Simulation summary

At the r²SCAN-D4//ωB97X-D3(BJ) level, electron-impact ion-pair formation from gas-phase OsO$_{3}$F giving OsO$_{3}$⁺ and F⁻ (remark: not checked against measurements) shows a thermodynamic threshold energy at 0 K of 10.71 eV.

At the B2GP-PLYP-D3(BJ)//ωB97X-D3(BJ) level, the gas-phase ion-pair formation e⁻ + TaCl4(OMe) → TaCl4⁻ + OCH3⁺ (rearranged) + e⁻ (remark: not checked against measurements; a ground state's spin is unsure) shows a thermodynamic threshold energy at 0 K of 9.68 eV.

At the CCSD(T)//ωB97X-D3(BJ) level, the gas-phase dissociative electron attachment e⁻ + AlMeF2 → AlMeF + F⁻ (remark: not checked against measurements) shows a thermodynamic threshold energy at 0 K of 3.52 eV.

According to r²SCAN-D4//ωB97X-D3(BJ), the gas-phase dissociative electron attachment e⁻ + Me2SO → CH3SO⁻ + CH3 (parent molecule: dimethyl sulfoxide) (remark: not checked against measurements) has a thermodynamic threshold energy at 0 K of 1.16 eV.

At the CCSD(T)//ωB97X-D3(BJ) level, the gas-phase dissociative ionization e⁻ + SiMe2(OEt) → SiMe(OEt)⁺ + CH3 + 2 e⁻ (remark: not checked against measurements) shows a thermodynamic threshold energy at 0 K of 10.04 eV.

According to r²SCAN-D4//ωB97X-D3(BJ), the gas-phase dissociative electron attachment e⁻ + GaMe(CF3) → Ga(CF3) + CH3⁻ (remark: not checked against measurements) has a thermodynamic threshold energy at 0 K of 1.50 eV.

At the ωB97M-V//ωB97X-D3(BJ) level, the gas-phase dissociative ionization e⁻ + WO2(OiPr)2 → WO(OiPr)2⁺ + O + 2 e⁻ (remark: not checked against measurements) shows a thermodynamic threshold energy at 0 K of 13.83 eV.

At the B2GP-PLYP-D3(BJ)//ωB97X-D3(BJ) level, the gas-phase ion-pair formation e⁻ + HfF4(thf) → HfF3(thf)⁺ + F⁻ + e⁻ (thf: tetrahydrofuran) (remark: not checked against measurements) shows a thermodynamic threshold energy at 0 K of 8.96 eV.

According to B2GP-PLYP-D3(BJ)//ωB97X-D3(BJ), dissociative electron capture by gaseous AsH(OH) to give As(OH) + H⁻ (remark: not checked against measurements) has a thermodynamic threshold energy at 0 K of 2.22 eV.

According to CCSD(T)//ωB97X-D3(BJ), the gas-phase dissociative ionization e⁻ + GeH2(iBu) → GeH2⁺ (as loosely held pieces) + iBu + 2 e⁻ (remark: not checked against measurements) has a thermodynamic threshold energy at 0 K of 10.97 eV.

According to PBE0-D3(BJ)//ωB97X-D3(BJ), electron-impact ion-pair formation from gas-phase MoSF giving MoF⁺ and S⁻ (remark: not checked against measurements) has a thermodynamic threshold energy at 0 K of 10.46 eV.

At the r²SCAN-D4//ωB97X-D3(BJ) level, the dissociative attachment of a free electron to SnClBr (gas phase, products SnCl⁻ and Br) (remark: not checked against measurements) shows a thermodynamic threshold energy at 0 K of 2.01 eV.

According to r²SCAN-D4//ωB97X-D3(BJ), gas-phase N⁺ formation via e⁻ + GeN → Ge + N⁺ + 2e⁻ (parent molecule: germanium mononitride) (remark: not checked against measurements; an atom's spin-orbit lowering may be too small) has a thermodynamic threshold energy at 0 K of 18.30 eV.

At the PBE0-D3(BJ)//ωB97X-D3(BJ) level, the gas-phase dipolar dissociation e⁻ + NiCl$_{2}$(C$_{2}$H$_{4}$) → NiCl$_{2}$⁻ + C$_{2}$H$_{4}$⁺ + e⁻ (remark: not checked against measurements) shows a thermodynamic threshold energy at 0 K of 8.01 eV.

According to r²SCAN-D4//ωB97X-D3(BJ), the gas-phase dissociative ionization e⁻ + SiCl3(OPh) → SiCl3⁺ + OPh + 2 e⁻ (remark: not checked against measurements) has a thermodynamic threshold energy at 0 K of 11.84 eV.

According to B2GP-PLYP-D3(BJ)//ωB97X-D3(BJ), the gas-phase dissociative ionization e⁻ + SiF3(NCO) → SiF3⁺ + NCO + 2 e⁻ (remark: not checked against measurements) has a thermodynamic threshold energy at 0 K of 14.66 eV.

According to B2GP-PLYP-D3(BJ)//ωB97X-D3(BJ), dissociative electron capture by gaseous SeH(NH$_{2}$) to give Se(NH$_{2}$) + H⁻ (remark: not checked against measurements) has a thermodynamic threshold energy at 0 K of 2.19 eV.

According to PBE0-D3(BJ)//ωB97X-D3(BJ), the gas-phase dissociative electron attachment e⁻ + Ge(OH)(OtBu) → Ge(OtBu)⁻ + OH (remark: not checked against measurements) has a thermodynamic threshold energy at 0 K of 3.65 eV.

At the r²SCAN-D4//ωB97X-D3(BJ) level, the dissociative attachment of a free electron to WSCl$_{4}$ (gas phase, products WCl$_{4}$⁻ and S) (remark: not checked against measurements) shows a thermodynamic threshold energy at 0 K of 2.31 eV.

At the B2GP-PLYP-D3(BJ)//ωB97X-D3(BJ) level, the gas-phase dissociative ionization e⁻ + SiMe3Cl → SiMe2Cl⁺ + CH3 + 2 e⁻ (remark: not checked against measurements) shows a thermodynamic threshold energy at 0 K of 10.54 eV.

According to ωB97M-V//ωB97X-D3(BJ), the gas-phase dissociative ionization e⁻ + (SiMe2OMe)2O → CH3OSi(CH3)2OSi(CH3)2OCH2 + H⁺ + 2 e⁻ (parent molecule: 1,3-dimethoxytetramethyldisiloxane) (remark: not checked against measurements) has a thermodynamic threshold energy at 0 K of 17.50 eV.

At the B2GP-PLYP-D3(BJ)//ωB97X-D3(BJ) level, electron-impact ion-pair formation from gas-phase HCO giving CH⁺ and O⁻ (remark: not checked against measurements) shows a thermodynamic threshold energy at 0 K of 17.65 eV.

According to B2GP-PLYP-D3(BJ)//ωB97X-D3(BJ), the gas-phase dissociative ionization e⁻ + GeF2(NH2)2 → GeF(NH2)2⁺ + F + 2 e⁻ (remark: not checked against measurements) has a thermodynamic threshold energy at 0 K of 12.63 eV.

At the r²SCAN-D4//ωB97X-D3(BJ) level, the gas-phase dissociative ionization e⁻ + Ti(NH2)2(NMe2) → Ti(NH2)2⁺ + NMe2 + 2 e⁻ (remark: not checked against measurements) shows a thermodynamic threshold energy at 0 K of 9.87 eV.